DFT results

| formula | space group | case | functional | remark | electron affinity [eV] |
|---|---|---|---|---|---|
| trigonal PtBaTeO6(11-20) surface | P312 | slab thickness = 10.5 Å | HISS | doubtful: the cells may differ in a second way, such as a distortion that only some of them made, so their differences needn't come from the stated change | 3.96 |
| Sr2CN2F2 | P-3m1 | (11-20) surface, 4.0 Å film | DFT (r2SCAN) | - | 1.07 |
| trigonal lanthanum gold zinc arsenide LaAuZnAs2(11-20) surface | P3m1 | slab thickness = 4.3 Å | DFT (r2SCAN) | - | 2.85 |
| rhombohedral AlGa4N2As3(11-20) surface | R3m | slab thickness = 3.7 Å | hybrid DFT (HSE06) | - | 3.22 |
| trigonal Zn2BeSe2Te(11-20) surface | P3m1 | slab thickness = 4.0 Å | DFT-PBEsol | - | 3.09 |
| orthorhombic sodium cadmium arsenide NaCdAs(001) surface | Pnma | slab thickness = 8.0 Å | r2SCAN+rVV10 | - | 2.85 |
| tetragonal Pb2SeTe(101) surface | P4/nmm | slab thickness = 8.4 Å | HSE12 | - | 3.61 |
| tetragonal GeSi3(100) surface | P-4m2 | H-capped slab of thickness 5.8 Å | HSEsol | - | 3.06 |
| Cd2GeSe4 | I-42m | (101) surface, 21.0 Å film | HISS | - | 4.10 |
| PbInClI2 | - | substitutional Te impurity at the I site (TeI) in a sheet, dopant: Te, 25% | TASK | doubtful | 4.27 |
| HgRb2GeSe4 | - | (001) surface slab, about 14 Å thick, orientation given in the ordered crystal's axes, with tellurium in place of the outermost selenium | hybrid DFT (HSE06) | doubtful: the cells may differ in a second way, such as a distortion that only some of them made, so their differences needn't come from the stated change | 3.43 |
| orthorhombic rubidium lithium bromide RbLiBr2(100) surface | Immm | slab thickness = 8.5 Å | vdW-DF3-opt2 | - | 2.46 |